We ran DFT-r2SCAN on tin incorporated on the antimony sublattice (SnSb) (site 2 of 3) in Ba2Pd3Sb4Y in C222, no. 21 (1 out of 12) and found that its density of states within about 0.4 eV of the Fermi level is 0.372 states/eV per atom.
When the (0 0 1) Ni4P2Yb surface in P4_2/mnm, no. 136 (3.5 Å slab) is calculated with DFT-PBEsol, the surface energy is 2.00 J/m².
When the (11-20) FSeY surface in P6_3/mmc, no. 194 (7.9 Å slab) is calculated with vdW-DF2 (remark: doubtful: it includes the strain energy of another functional's geometry), the surface energy is 0.65 J/m².
When lithium incorporated on the vanadium sublattice (Li_V) in tetragonal zircon BiO4V in I4_1/amd, no. 141 (12.5% Li substitution) is calculated with GAM, the net spin moment of the cell is 2 μB and the largest spin moment on one atom is 0.299 μB.